Computed values

O at an interstitial site in amorphous In-Ga-Zn oxide (In:Ga:Zn = 1:1:2 at. ratio), mean over sites
functional: HSE06 (relaxed in HSE06) + transition-state theory with r2SCAN prefactors
remark: a learned potential made the glass; not checked against measurements; it may sooner change its charge at most sites; a lower hop is often missed
log10 of the per-second rate at which the O–O bond moves to another pair of O by its lowest-barrier path, charge state 0, at 100 °C: -6.1
log10 of the per-second rate at which the O–O bond moves to another pair of O by its lowest-barrier path, charge state 0, at 250 °C: -0.6
log10 of the per-second rate at which the O–O bond moves to another pair of O by its lowest-barrier path, charge state 0, at 400 °C: 2.5

gaseous SeMe(OSiMe3)⁻, doublet, anion of: methyl(trimethylsiloxo)selenium
functional: ωB97X-D3(BJ)
vibrational zero-point energy: 4.113 eV

monoclinic ZrO2 (P21/c, monoclinic), aluminum–silicon defect pair (AlZr–SiZr), charge 0, spin 1/2, about C1 symmetry, nucleus: Zr with 7 O at 2.07 to 2.22 Å, 2.22 Å from the atom with the most spin
functional: HSE
remark: a lower, rearranged state exists; the isotropic part is numerically unsure by about 3 MHz; the isotropic part lacks core polarization
isotropic ⁹¹Zr HFCC: 11.4 MHz

amorphous gallium-zinc oxide (2:1 Ga:Zn), Ga atom (bonded to 4 O; to 5 O without the defect; 2.47 Å from the defect) at an O vacancy holding one H (charge +1; as H on metal; the missing O was bonded to 2 Ga and 1 Zn; nearest metals Zn at 1.9 Å, Ga at 2.0 Å, Ga at 2.5 Å, Ga at 3.1 Å and Ga at 3.2 Å)
functional: r²SCAN
remark: such values missed their lab check; a learned potential made the glass
⁷¹Ga quadrupole coupling constant (C_Q): 6.6 MHz
EFG asymmetry parameter η: 0.45

amorphous Al2O3 on an amorphous SiO2 substrate, O atom (bonded to 1 Si at 1.63 Å and 1 Al at 1.69 Å with an angle of 124°; 4.7 Å from the defect's centre; 0.8 Å into the amorphous SiO2 from the interface) at interstitial H (charge -1; 2.2 Å into the amorphous Al2O3 from the interface) in a stack
functional: PBEsol ΔSCF on HSE06 geometries
remark: atoms' shifts narrowly missed their lab check; one small model of the interface; includes a wider rearrangement of the stack
defect-induced shift in the O 1s binding energy of the same atom: -0.54 eV
O 1s initial-state shift referenced to the same atom without the defect: -0.56 eV
final-state (screening) contribution to the O 1s binding energy shift relative to the same atom in the defect-free structure: 0.02 eV

SH,H-co-terminated Ge(100)-(2×1), one SH and one H per dimer, with same-side placement of every SH in the row, etch step (*Ge)2(*GeH)Ge(SH) + H2O(g) + H2O(g) → (*Ge)(*GeH)Ge(OH)(SH) + *GeH + H2O(g) (H2O breaking the Ge-Ge back bond, with a second H2O as the proton's relay), at a site where one Ge atom starts bonded to S at 2.26, Ge at 2.45, Ge at 2.46, Ge at 2.50 Å, 1.28 nm² cell
functional: r2SCAN+rVV10
remark: not checked against measurements
pre-reaction coadsorption energy of both molecules, negative when bound: -1.02 eV
energy of the separated products relative to the separated reactants: 0.68 eV
reaction energy from the separated reactants to the separated products, at the best site found: 0.49 eV
reaction energy with products still adsorbed, relative to the separated reactants: 0.11 eV

amorphous indium-gallium oxide (2:1 In:Ga), O atom (bonded to 2 In and 2 Ga at 1.95 to 2.32 Å), defect-free, quenched sample 7
functional: r²SCAN
remark: such values missed their lab check; a learned potential made the glass
nuclear quadrupole coupling constant C_Q of ¹⁷O: 3.11 MHz
EFG asymmetry parameter η: 0.24

adsorbate-free Mo(110) surface, ordered monolayer of the sulfonic acid C6H6O3S (R-SO3H → RSO3* + ½ H2, R = phenyl), 4.77 molecules per nm², 2 per cell
functional: r2SCAN+rVV10 on rev-vdW-DF2 geometries
remark: not checked against measurements
monolayer formation energy per molecule from the uncoated substrate and the vapor (negative values favorable): -3.16 eV
bare-surface work function Φ_0: 4.76 eV

HCHO adsorbed on Ir(111) precovered with hexafluoroacetylacetonate at 1.9 per nm², 1.61 nm² cell, hfac: hexafluoroacetylacetonate
functional: optB88-vdW//rev-vdW-DF2
remark: the same calculation in rev-vdW-DF2 missed its lab check on clean surfaces
E_ads (negative if bound): -1.03 eV

BaF2(111), ligand transfer F* + BCl3 → Cl* + BFCl2, which hands Cl to a top Ba atom (originally bonded to 7 F), 1.48 nm² cell
functional: r2SCAN+rVV10
remark: not checked against measurements
E_ads of the reactant prior to reaction (more negative = stronger binding): -1.71 eV
energy of the separated products relative to the separated reactants: -0.90 eV
reaction energy with products still adsorbed, relative to the separated reactants: -1.26 eV
E_des(product): 0.36 eV

HfZrO4 (Pc, monoclinic), scandium–tungsten defect pair (ScHf–WHf), polar orthorhombic phase, Hf and Zr in alternate (001) planes, charge 0, spin 1/2, about C1 symmetry, nucleus: Hf with 7 O at 2.03 to 2.26 Å, 3.8 Å from the atom with the most spin
functional: HSE
net spin within the atom's Voronoi cell: 0.003 electrons
atomic d spin population ρ_d (PAW sphere): 0.002 electrons

MoSi2(110) surface step SiF2N(CH3)2(a) → SiFN(CH3)2(a) + F(a) (tetragonal phase, Mo/Si-terminated)
functional: RPBE//rev-vdW-DF2
barrier height from the adsorbed reactant to the transition state: 0.94 eV

ZnInGaO4 (R3m), Mn on Zn's site, ordered model, charge +1, 4 unpaired electrons
functional: PBEsol (partly with r2SCAN force constants) + T-matrix
remark: not checked against measurements; the defect's scattering is probably a little low; a charged defect's resonance can depend on the cell's size; leaves out scattering by the defect's spin or reorientation; the real, disordered material conducts heat much less well
lowest resonant phonon-scattering frequency, sharp or broad, from the scattering phase shifts: 2.9 THz

wurtzite AlN, titanium–hydrogen defect pair (Ti_{Al}–H_{i}), charge +1, spin 1/2, about Cs symmetry, nucleus: Al with 4 N at 1.88 to 1.90 Å, 3.21 Å from the atom with the most spin
functional: PBEsol on HSE06 geometries
remark: this charge is never the stable one
²⁷Al nuclear quadrupole coupling constant (NQCC): -1.46 MHz
net spin within the atom's Voronoi cell: 0.013 electrons

wurtzite ZnO (P63mc, hexagonal), copper–lithium defect pair (Cu_{Zn}–Li_{i}), charge +1, spin 1/2, about C1 symmetry, nucleus: Zn with 4 O at 1.90 to 2.03 Å and 1 Li at 2.42 Å, 3.49 Å from the atom with the most spin
functional: HSE
remark: the isotropic part lacks core polarization
⁶⁷Zn isotropic hyperfine interaction A_iso: -2.10 MHz
axial hyperfine parameter b(⁶⁷Zn) (where A∥ = a + 2b): -0.15 MHz

bare β-Si3N4(0001), gain peak (mostly the C-H stretch of CH3 bonded to two Si) in the infrared difference spectrum (after less before, reacting groups only, field normal to the surface, 20 cm-1 line width) of the step SiMe3(NMe2) → SiMe3* + NMe2*, 1.5 nm² cell
functional: r2SCAN+rVV10
remark: not checked against measurements; the product may have lower forms
infrared intensity per cell of a single line as high as the gain peak: 24 km/mol

CHF3 adsorbed on bare θ-TaN(0001), ending in Ta, coverage 1.12 per nm², intact
functional: r2SCAN+rVV10
remark: the surface is metastable, as it has a lower form
Bader net charge on the adsorbed molecule or its fragments: -0.07 e
ΔΦ_ads: -0.28 eV

a-SiO2 carrying 1.4 free OH nm⁻², reaction Si(tfac)2* + Htfac(g) → Si(tfac)3* + H* (on O) (tfac = trifluoroacetylacetonate) at a top Si atom (originally bonded to 4 O), 1.45 nm² cell
functional: HSE06-D3(BJ)//r2SCAN+rVV10
remark: not checked against measurements; a state may be metastable; another Si also takes a fifth neighbour, which the equation doesn't show; crowded by its periodic images; one patch of a glass that a learned potential made; the site is in a strained three-membered ring; the surface is metastable, as it has a lower form
ΔE of ligand uptake: -0.60 eV

otherwise hydrogen-terminated Si(110) surface, band of the bend of SiH bonded to Ge and two Si (2 modes per cell) beside the reacting site before the step SiH2Cl2(g) → SiH2Cl* + Cl* (at two bonded surface atoms (bare Ge and bare Ge)), 1.3 nm² cell
functional: GGA-PBEsol
remark: not checked against measurements; rough, from few k-points
IR intensity per cell summed over both in-plane directions: 450 km/mol

baddeleyite-type HfO2, carbon–tungsten defect pair (CO–WHf), charge -2, spin 1, on the O site with 4 Hf at a mean 2.20 Å, about C1 symmetry, nucleus: Hf with 6 O at 2.06 to 2.28 Å and 1 C at 2.17 Å, 3.24 Å from the atom with the most spin
functional: PBEsol on HSE06 geometries
remark: hardly checked against measurements for such a metal; the isotropic part lacks core polarization
A_iso(¹⁷⁷Hf): 17.6 MHz
¹⁷⁷Hf dipolar HFC A_dip (A∥ = A_iso + 2A_dip): 0.68 MHz

reaction TiCpCl2* → TiCpCl* + Cl* on Si/Ti-terminated Ti5Si3(0001)
functional: harmonic transition-state theory on rev-vdW-DF2
remark: this method missed its lab check on barriers; the program warned about an electronic state
log₁₀(k_−1/s⁻¹), reverse step, per site with θ = 1 for each reacting adsorbate, T = 300 °C: 4.5

non-crystalline In–Ga–Zn oxide with [In]:[Ga]:[Zn] = 2:1:1, O atom (neighbours Ga at 1.83 Å (which has 4 O), In at 2.10 Å (2 O), In at 2.12 Å (6 O); 3.21 Å from the defect) at an O vacancy holding one H (charge 0; as H on metal; the missing O was bonded to 1 In, 1 Ga and 1 Zn; nearest metals Ga at 1.7 Å, Zn at 1.9 Å, In at 2.5 Å, In at 3.7 Å and In at 3.9 Å)
functional: LAK on r2SCAN geometries
remark: not checked against measurements; a learned potential made the glass; it may ionize in a larger cell; this form is never the stable one in HSE06
¹⁷O a_iso: -51.6 MHz
principal value of A(¹⁷O) with the smallest magnitude: -43.6 MHz
intermediate-magnitude principal value of the ¹⁷O hyperfine tensor: -43.9 MHz
largest-magnitude principal value of the ¹⁷O hyperfine tensor: -67.2 MHz

zinc-blende GaAs, iron interstitial (Fe_{i}), net spin 4 μB at charge +2 and 3 μB at charge +1, in a metastable form at charge +1
functional: r²SCAN
remark: such barriers missed their lab check, and real ones can be far lower
Marcus-theory energy barrier to electron capture, initial charge +2: 0.80 eV
hole capture barrier from Marcus theory (initial charge state +1): 0.00 eV

CoH(PF3)4* → Co(PF3)4* + H* over Si-terminated CoSi2(111) in the presence of 2.7 N(CH3)2 per nm², 1.49 nm² cell
functional: harmonic transition-state theory on rev-vdW-DF2
remark: this method missed its lab check on clean surfaces' barriers; may be too fast, as any rise to the separated fragments isn't counted
log₁₀ of the forward rate constant k_f (s⁻¹) at 200 °C: 12.7
log₁₀ of the forward rate constant k_f (s⁻¹) at 300 °C: 12.8
log₁₀ of the forward rate constant k_f (s⁻¹) at 400 °C: 12.9
log10 of the reactive sticking probability at 300 °C, assuming no blocking by the layer: 0.0

zircon-type HfSiO4, boron–nitrogen defect pair (BSi–NO), charge +3, spin 1/2, about C1 symmetry
functional: HSE
combined contribution of all boron atoms to the net spin magnetisation: 0.00 electrons
combined contribution of all hafnium atoms to the net spin magnetisation: 0.03 electrons
combined contribution of all nitrogen atoms to the net spin magnetisation: 0.71 electrons
combined contribution of all oxygen atoms to the net spin magnetisation: 0.26 electrons
combined contribution of all silicon atoms to the net spin magnetisation: 0.00 electrons

amorphous indium-gallium oxide (1:1 In:Ga), In atom (bonded to 5 O; 3.45 Å from the defect) at an O vacancy with one H 2.1 Å away (charge -1; as H on metal; the missing O was bonded to 1 In and 2 Ga; the metals nearest to the vacant site are Ga at 1.4 Å, In at 1.7 Å, Ga at 2.5 Å, Ga at 3.4 Å and Ga at 3.4 Å)
functional: r²SCAN
remark: such values missed their lab check, which had only other elements; a learned potential made the glass; the structure isn't a minimum in HSE06; metals trap two of the electrons, and in HSE06 such forms are almost never as stable as charge +1
QCC C_Q for In-115: -230 MHz
EFG asymmetry parameter η: 0.89

reaction CpH* → (Cp)* + H* on Ni-terminated δ-Ni2Si(100) (axes b < a < c) precovered with 15.3 Si per nm², 1.05 nm² cell
functional: optB88-vdW//rev-vdW-DF2
remark: not checked against measurements; the surface itself rearranges
reaction energy with each species adsorbed separately: 0.00 eV

YAG (Y3Al5O12), barium substituting for aluminum (BaAl), on the 24d site with 4 O neighbours at a mean 1.77 Å
functional: HSE
remark: this charge state isn't settled
shortest Ba–O separation, defect charge +3: 2.34 Å
Ba displacement from the ideal lattice site, charge state +3: 0.61 Å
shortest Ba–O separation, defect charge +1: 2.32 Å
Ba displacement from the ideal lattice site, charge state +1: 0.69 Å
shortest Ba–O separation, defect charge -1: 2.28 Å
Ba displacement from the ideal lattice site, charge state -1: 0.02 Å

reaction Ru(Me-amd)2(CO)2* → Ru(Me-amd)(CO)2* + Me-amd* on Ru(10-15) precovered with 5.9 CH3 per nm², 1.69 nm² cell, Me-amd: N,N'-dimethylacetamidinate
functional: rev-vdW-DF2
remark: this method missed its lab check on clean surfaces' barriers; the layer rearranges into a higher form than its reference, and a lower one may exist; the search may have missed a lower arrangement of the layer
barrier height from the adsorbed reactant to the transition state: 0.12 eV
TS energy vs. gas-phase reactant: -1.90 eV
transition-state energy relative to that on the clean surface, both referenced to the gas phase: 3.63 eV

Al(CH3)2Cl adsorbed on the Cl-precovered (8.6 nm⁻²), Al/Sc-terminated Al3Sc(111) surface, 1.16 nm² cell
functional: r2SCAN+rVV10//rev-vdW-DF2
remark: the same calculation in rev-vdW-DF2 missed its lab check on clean surfaces; an adsorbed state may be short-lived
E_ads (negative if bound): -0.40 eV

bare NiAl(110), ordered monolayer of the carboxylic acid C5H10O2 (R-COOH → RCOO* + ½ H2, R = butyl)
functional: BEEF-vdW on rev-vdW-DF2 geometries
remark: this kind of calculation missed its lab check
energetically most favourable coverage on a per-molecule basis, of 3.46 and 4.33: 4.33 molecules/nm²

aqueous cleavage of the Hf-N bond of Hf(NH2)3-NHHf(NH2)3 (a cluster model of a nitrogen-rich nitride of Hf) by H2O2 (keeping its O-O bond), 3 further explicit waters, etchant at 1 mol/L, a path on which the metal first binds the new group
functional: PBE0-D3(BJ)/SMD//B3LYP-D4
remark: this method missed its lab check; rough, as its top isn't a saddle; the metal has fewer neighbors than in many solids, so may react far more easily than its film; the metal may hold too few waters; ωB97M-V's barriers on metals are below measured ones; forms with a further bridge, which can be much lower, were left out
log10(k_Eyring/s⁻¹) per bond at 25 °C with 1 mol/L etchant: 4.2